crystal, case, method, remark, "F-Hf ICOHP (avg.), added F attached to 2 Hf [eV]", "mean ICOBI per F–Hf bond, added F with 2 Hf neighbors"
"a rearranged form of bare monoclinic HfO2(001), after replacing 8.5 O per nm² by 2 F each", 1.05 nm² cell, r²SCAN+rVV10, "a rebuilt layer, which a real surface needn't reach; from a provisional projection", -4.35, 0.44